Within DFT-r2SCAN, an O atom (bonded to 2 In and 1 Zn; 2.71 Å from the defect) at an O vacancy holding one H (charge -1; as H on metal; the missing O was bonded to 1 In and 2 Ga; nearest metals Ga at 1.6 Å, In at 2.1 Å, Ga at 2.5 Å, Zn at 3.4 Å and In at 3.5 Å) in a-InGaZnO4 (low density, 5.53 g/cc) (remark: such values missed their lab check; a learned potential made the glass; metals trap two of the electrons, and in HSE06 such forms are almost never as stable as charge +1; includes a lasting rearrangement of the glass) is found to have a ¹⁷O QCC (C_Q) of -3.80 MHz and an asymmetry parameter η of the electric field gradient tensor of 0.67.